bixbyite In2O3 (Ia-3), defect pair of aluminum at the indium position and gallium at the indium position (Al_In–Ga_In), charge +1, spin 1/2, on the In site with 6 O at a mean 2.18 Å and the In site with 6 O at a mean 2.19 Å, about C1 symmetry, nucleus: Ga with 5 O at 1.91 to 2.06 Å, part of the defect, 2.71 Å from the atom with the most spin
functional: r2SCAN on HSE06 geometries
remark: the isotropic part lacks core polarization; in a test radical the isotropic part was over 25% off the all-electron value
isotropic hf interaction constant a of ⁶⁹Ga: -40.6 MHz
dipolar hyperfine coupling T(⁶⁹Ga) (A∥ = A_iso + 2T): -1.02 MHz

wurtzite GaN (P63mc), defect pair of calcium at the gallium position and iron at the gallium position (Ca_Ga–Fe_Ga), charge +1, spin 5/2, about Cs symmetry, nucleus: Ga with 4 N at 1.92 to 1.97 Å, 6.24 Å from the atom with the most spin, mean of 2 alike
functional: r2SCAN on HSE06 geometries
remark: the ground state is unsure; the isotropic part lacks core polarization; in a test radical the isotropic part was over 25% off the all-electron value
isotropic hf interaction constant a of ⁶⁹Ga: -17.9 MHz
dipolar hyperfine coupling T(⁶⁹Ga) (A∥ = A_iso + 2T): 0.51 MHz